Simulation summary

DFT (PBEsol) run on SrAg₄ (I4/mmm, tetragonal) finished: ΔHf = -0.11 eV atom⁻¹
MS-B86bl run on TaMn₂B₄ (Immm, orthorhombic) finished: density of states within about 0.2 eV of the Fermi energy = 0.291 states/eV per atom, spin polarisation in the vicinity of the Fermi level = -29.57 %, largest single-site spin moment (m_max) = 2.153 μ_B